DFT results

r²SCAN+rVV10 shifted to the HSE06 gap run on CsNaAg2Se2 (space group P-3m1, trigonal) finished: n(E ⊥ c) at 589 nm = 2.86, refractive index for 589 nm light polarised parallel to the c-axis = 2.47
r²SCAN run on Ba2Pd4ZnGe3 (space group P-4m2) finished: germanium 4s occupation number per atom = 1.6, Ge 4s-band center vs. EF (occupied states) = -8.52 eV, germanium 4p occupation number per atom = 3.1, Ge 4p-band center vs. EF (occupied states) = -2.75 eV
r²SCAN run on RhPd6Pt12 (space group R-3, rhombohedral) finished: total DOS at the Fermi energy calculated with SOC = 1.39 per eV per atom
r²SCAN run on BaDy2CoO5 (space group Immm, orthorhombic) finished: avg. spin mag. moment per Co (own + induced) = 2.91 μB
r²SCAN run on LaRuPN (space group P4/nmm, tetragonal) finished: color coordinate L* = 65, a* = -2, b* value = 0.00, chroma C* = 2
r²SCAN+U run on FeRh2O6 (space group P-31m) finished: real relative permittivity (n² − k²) at 633 nm = 6.1, imaginary part of the dielectric function at 633 nm = 6.6
r²SCAN+U run on K5Ti3F14 (space group P4/mnc, tetragonal) finished: V/N = 15.8 Å³ per atom
r²SCAN run on Ba2Mg2B2TeO10 (space group Cmce, orthorhombic) finished: tellurium 5p occupation number per atom = 1.3, tellurium 5p band centre (filled states only, valence band top at zero) = -5.24 eV, oxygen 2p occupation number per atom = 5.2, oxygen 2p band centre (filled states only, valence band top at zero) = -2.41 eV
r²SCAN+U run on Tl2CdMoF6 (space group Fm-3m, cubic) finished: unscreened free-electron (Drude) plasma energy = 2.40 eV, energy of the lowest-lying plasmon = 0.72 eV, interband absorption onset energy = 0.75 eV, transparency bandwidth above the plasmon resonance = 0.03 eV, plasmonic quality factor −ε1/ε2 at 633 nm = 0.10, αs (opaque sample) = 74 %
r²SCAN+U run on Tl2CuF8 (space group C2/m, monoclinic) finished: V/N = 13.1 Å³ per atom
r²SCAN+U+rVV10 run on KCoFe2Cl8 (space group P1) finished: avg. spin mag. moment per Co (own + induced) = 3 μB
r²SCAN run on PdPtCu2 (space group P4/mmm, tetragonal) finished: real relative permittivity (n² − k²) at 633 nm = -7.6, imaginary part of the dielectric function at 633 nm = 21
r²SCAN run on EuGe (space group Cmcm) finished: g(EF) = 0.76 per eV per atom
r²SCAN run on LiSrPdAs2 (space group I-4m2, tetragonal) finished: interband ε2 at 0.5 eV = 8.5, interband ε2 at 0.75 eV = 9.5, interband ε2 at 1 eV = 11, interband ε2 at 1.25 eV = 7.5, interband ε2 at 1.5 eV = 9.1, interband ε2 at 2 eV = 10
r²SCAN+rVV10 run on Ge2Br3F (space group C2/m, monoclinic) finished: electron DOS effective mass = 0.71 mₑ, effective DOS Nc (T = 300 K) = 1.5e+19 per cm³, E_CB2 − E_CB1 = 0.32 eV, hole eff. mass = 2.3 mₑ, m*_DOS,h = 4.3 mₑ, NV (300 K) = 2.3e+20 per cm³
r²SCAN+rVV10 run on C22H28Cl6O2Sn2 (space group P-1) finished: carbon 2p occupation number per atom = 2.9, carbon 2p band centre (filled states only, valence band top at zero) = -4.74 eV, oxygen 2p occupation number per atom = 4.4, oxygen 2p band centre (filled states only, valence band top at zero) = -4.72 eV, chlorine 3p occupation number per atom = 5.4, chlorine 3p band centre (filled states only, valence band top at zero) = -2.51 eV
r²SCAN run on ZrCoNi (space group Imma) finished: dNN(Co–Co) = 2.40 Å, dNN(Ni–Ni) = 2.46 Å, Zr–Ni nearest-neighbor distance = 2.83 Å
r²SCAN run on Tb2OS2 (space group P21/c, monoclinic) finished: terbium 5d occupation number per atom = 1.6, terbium 5d band centre (filled states only, valence band top at zero) = -3.16 eV, oxygen 2p occupation number per atom = 4.9, oxygen 2p band centre (filled states only, valence band top at zero) = -3.07 eV, sulfur 3p occupation number per atom = 4.8, sulfur 3p band centre (filled states only, valence band top at zero) = -1.75 eV
r²SCAN + SOC run on Ni2ZrSi (space group P63/mmc, hexagonal) finished: magnetocrystalline anisotropy energy per unit volume = -0.078 MJ/m³, E_MAE = -0.013 meV per magnetic atom, spin-only saturation magnetization μ₀M_s = 0.06 T
r²SCAN+rVV10 run on Ba3La2YTe6 (space group C2/m, monoclinic) finished: rigidity modulus = 24.7 GPa, elastic modulus = 62.9 GPa, Poisson's ratio = 0.27, density = 5.82 g cm⁻³, bulk modulus of elasticity = 46.0 GPa, AU = 2.5
r²SCAN+rVV10 run on HgSbP (space group P3m1) finished: color coordinate L* = 84, a* = -2, b* value = -5, chroma C* = 5
r²SCAN+rVV10 shifted to the HSE06 gap run on C6H9FO4 (space group P212121, orthorhombic) finished: na(589 nm) = 1.57, index of refraction for b-polarized light (589 nm) = 1.59, refractive index for 589 nm light polarised parallel to the c-axis = 1.54
r²SCAN+rVV10 run on Te (space group R-3) finished: elastic stiffness constant C11 = 55.4 GPa, elastic stiffness constant C12 = 9.5 GPa, elastic stiffness constant C13 = 14.9 GPa, elastic stiffness constant C33 = 20.1 GPa, elastic stiffness constant C44 = 16.0 GPa, elastic stiffness constant C14 = 2.7 GPa
r²SCAN+U run on KMoP2O7 (space group P21/c, monoclinic) finished: potassium 3p occupation number per atom = 6.0, potassium 3p band centre (filled states only, valence band top at zero) = -12.48 eV, molybdenum 4d occupation number per atom = 4.0, molybdenum 4d band centre (filled states only, valence band top at zero) = -2.59 eV, phosphorus 3p occupation number per atom = 1.1, phosphorus 3p band centre (filled states only, valence band top at zero) = -6.56 eV